DFT results

amorphous In-Ga-O with In:Ga = 1:1, O atom (bonded to 3 Ga; 3.95 Å from the defect) at an O vacancy (charge +2; the missing O was bonded to 2 In and 2 Ga; nearest metals Ga at 2.0 Å, Ga at 2.1 Å, In at 2.4 Å, In at 2.5 Å and Ga at 3.2 Å) | r²SCAN (remark: such values missed their lab check; a learned potential made the glass) | quadrupole coupling C_Q of ¹⁷O: 5.75 MHz | field-gradient asymmetry η: 0.43
amorphous In-Zn oxide (In:Zn = 1:2), O atom (bonded to 2 In and 1 Zn; to 3 In and 1 Zn without the defect; 2.91 Å from the defect) at interstitial H (charge +1; as a hydroxyl; nearest metals Zn at 2.5 Å, Zn at 2.5 Å, Zn at 2.7 Å, Zn at 2.7 Å and In at 2.8 Å) | HSE06 on r2SCAN geometries (remark: such values missed their lab check; a learned potential made the glass) | quadrupole coupling C_Q of ¹⁷O: -2.10 MHz
amorphous In-Zn-O with In:Zn = 1:5, O atom (bonded to 1 In and 4 Zn; 1.79 Å from the defect) at an O vacancy holding two H (charge +2; as one H on metal and a hydroxyl; the missing O was bonded to 2 In and 2 Zn; nearest metals Zn at 1.8 Å, In at 2.4 Å, In at 2.4 Å, Zn at 2.8 Å and Zn at 3.6 Å) | LAK on r2SCAN geometries (remark: such values missed their lab check; a learned potential made the glass; the sign means little, as η is near 1) | quadrupole coupling C_Q of ¹⁷O: -2.47 MHz
amorphous Ga-Zn-O with Ga:Zn = 1:1, O atom (bonded to 1 Ga and 3 Zn; 3.87 Å from the defect) at an O vacancy holding one H (charge +1; as H on metal; the missing O was bonded to 2 Ga and 1 Zn; nearest metals Ga at 1.5 Å, Ga at 2.1 Å, Zn at 2.3 Å, Ga at 3.3 Å and Ga at 3.4 Å) | HSE06 on r2SCAN geometries (remark: such values missed their lab check; a learned potential made the glass; the sign means little, as η is near 1) | quadrupole coupling C_Q of ¹⁷O: -2.91 MHz
amorphous In-Ga oxide (In:Ga = 1:5), O atom (bonded to 1 In and 2 Ga at 1.83 to 2.07 Å), defect-free, quenched sample 3 | HSE06 on r2SCAN geometries (remark: such values missed their lab check; a learned potential made the glass) | quadrupole coupling C_Q of ¹⁷O: 6.16 MHz
amorphous In-Ga-Zn-O (In:Ga:Zn = 1:3:6), O atom (bonded to 1 Ga and 3 Zn; 2.96 Å from the defect) at an O vacancy with one H 3.6 Å away (charge -1; as H on metal; the missing O was bonded to 4 Zn; the metals nearest to the vacant site are Zn at 1.6 Å, In at 1.6 Å, Zn at 1.9 Å, Zn at 3.3 Å and Zn at 3.5 Å) | r²SCAN (remark: such values missed their lab check; a learned potential made the glass; metals trap two of the electrons, and in HSE06 such forms are almost never as stable as charge +1; the sign means little, as η is near 1) | quadrupole coupling C_Q of ¹⁷O: -2.02 MHz | field-gradient asymmetry η: 0.99
amorphous In-Ga-Zn-O (In:Ga:Zn = 3:1:2), O atom (bonded to 2 In and 2 Zn; 3.69 Å from the defect) at an O vacancy (charge +2; the missing O was bonded to 1 In, 2 Ga and 1 Zn; nearest metals Zn at 2.2 Å, Ga at 2.3 Å, Ga at 2.4 Å, In at 2.5 Å and Zn at 3.4 Å) | r²SCAN (remark: such values missed their lab check; a learned potential made the glass) | quadrupole coupling C_Q of ¹⁷O: -2.94 MHz | field-gradient asymmetry η: 0.80
a-InGaZnO4 (cooling rate 3 K/ps), O atom (bonded to 1 In and 2 Ga; 2.59 Å from the defect) at an O vacancy with one H 3.4 Å away (charge -1; as H on metal; the missing O was bonded to 2 Ga and 2 Zn; the metals nearest to the vacant site are Zn at 1.3 Å, Zn at 1.6 Å, Ga at 2.3 Å, In at 2.8 Å and Ga at 3.2 Å) | LAK on r2SCAN geometries (remark: such values missed their lab check; a learned potential made the glass; it may ionize in a larger cell; metals trap two of the electrons, and in HSE06 such forms are almost never as stable as charge +1) | quadrupole coupling C_Q of ¹⁷O: 4.58 MHz
amorphous In-Ga oxide (In:Ga = 1:2), O atom (bonded to 1 In and 2 Ga; 3.83 Å from the defect) at an O vacancy (charge +2; the missing O was bonded to 2 In and 1 Ga; nearest metals Ga at 2.2 Å, In at 2.5 Å, Ga at 2.5 Å, In at 2.9 Å and In at 3.5 Å) | LAK on r2SCAN geometries (remark: such values missed their lab check; a learned potential made the glass) | quadrupole coupling C_Q of ¹⁷O: 3.11 MHz
amorphous In-Zn-O with In:Zn = 2:1, O atom (bonded to 3 In and 1 Zn; 3.86 Å from the defect) at an O vacancy with one H 3.8 Å away (charge -1; as H on metal; the missing O was bonded to 3 In and 1 Zn; the metals nearest to the vacant site are Zn at 1.8 Å, In at 1.8 Å, In at 2.2 Å, Zn at 2.9 Å and In at 3.2 Å) | HSE06 on r2SCAN geometries (remark: such values missed their lab check; a learned potential made the glass; it may ionize in a larger cell; metals trap two of the electrons, and in HSE06 such forms are almost never as stable as charge +1) | quadrupole coupling C_Q of ¹⁷O: -1.14 MHz
amorphous In-Ga-O with In:Ga = 2:1, O atom (bonded to 2 In and 1 Ga; 3.43 Å from the defect) at an O vacancy (charge +2; the missing O was bonded to 3 Ga; nearest metals Ga at 2.2 Å, Ga at 2.5 Å, Ga at 2.6 Å, Ga at 2.8 Å and Ga at 3.1 Å) | r²SCAN (remark: such values missed their lab check; a learned potential made the glass; the structure isn't a minimum in HSE06) | quadrupole coupling C_Q of ¹⁷O: 4.89 MHz | field-gradient asymmetry η: 0.27
amorphous In-Ga-Zn oxide (In:Ga:Zn = 1:4:1), O atom (bonded to 3 Ga; 3.69 Å from the defect) at interstitial H (charge +1; as a hydroxyl; nearest metals Ga at 2.4 Å, Ga at 2.6 Å, In at 2.6 Å, Zn at 2.8 Å and In at 3.3 Å) | LAK on r2SCAN geometries (remark: such values missed their lab check; a learned potential made the glass; includes a lasting rearrangement of the glass; the sign means little, as η is near 1) | quadrupole coupling C_Q of ¹⁷O: 5.81 MHz
amorphous In-Ga-Zn oxide (In:Ga:Zn = 3:2:1), O atom (bonded to 2 In, 1 Ga and 1 Zn; 2.94 Å from the defect) at interstitial H (charge -1; as a hydroxyl; nearest metals Zn at 2.2 Å, Zn at 2.4 Å, Zn at 2.5 Å, In at 3.0 Å and In at 3.1 Å) | HSE06 on r2SCAN geometries (remark: such values missed their lab check; a learned potential made the glass; the structure isn't a minimum in HSE06; it may ionize in a larger cell; metals trap two of the electrons, and in HSE06 such forms are almost never as stable as charge +1) | quadrupole coupling C_Q of ¹⁷O: -3.31 MHz
amorphous In-Ga-Zn-O (In:Ga:Zn = 1:2:1), O atom (bonded to 1 In, 1 Ga and 1 Zn; 2.90 Å from the defect) at an O vacancy holding one H (charge -1; as H on metal; the missing O was bonded to 1 In and 2 Ga; nearest metals Ga at 1.7 Å, Ga at 2.1 Å, Ga at 2.5 Å, In at 3.2 Å and In at 3.4 Å) | r²SCAN (remark: such values missed their lab check; a learned potential made the glass; metals trap two of the electrons, and in HSE06 such forms are almost never as stable as charge +1; includes a lasting rearrangement of the glass) | quadrupole coupling C_Q of ¹⁷O: -3.78 MHz | field-gradient asymmetry η: 0.57
amorphous Ga-Zn oxide (Ga:Zn = 5:1), O atom (bonded to 3 Ga at 1.85 to 1.96 Å), defect-free, quenched sample 4 | HSE06 on r2SCAN geometries (remark: such values missed their lab check; a learned potential made the glass) | quadrupole coupling C_Q of ¹⁷O: 5.35 MHz
amorphous In-Ga-Zn oxide (In:Ga:Zn = 2:3:1), O atom (bonded to 1 In, 2 Ga and 1 Zn at 1.84 to 2.29 Å), defect-free, quenched sample 8 | r²SCAN (remark: such values missed their lab check; a learned potential made the glass) | quadrupole coupling C_Q of ¹⁷O: 3.33 MHz | field-gradient asymmetry η: 0.51